Computed values

low-density amorphous InGaZnO4 (5.53 g/cm³), Ga atom (bonded to 4 O; to 5 O without the defect; 2.45 Å from the defect) at an O vacancy holding one H (charge -1; as H on metal; the missing O was bonded to 1 In, 2 Ga and 1 Zn; nearest metals Ga at 1.8 Å, In at 2.5 Å, Ga at 2.5 Å, Zn at 2.7 Å and Zn at 2.9 Å) by HSE06 on r2SCAN geometries (remark: such values missed their lab check; a learned potential made the glass; it may ionize in a larger cell; metals trap two of the electrons, and in HSE06 such forms are almost never as stable as charge +1; includes a lasting rearrangement of the glass) => quadrupole coupling C_Q of ⁷¹Ga 20.5 MHz